Task: estimate the sX-LDA result for KLi2LaCl6 (space group R3).
Answer: theoretical smallest direct gap 6.160 eV

Q: What does DFT-r2SCAN give for K3Tl3H4F2 (space group C2)?
A: The theoretical smallest direct gap is 0.622 eV.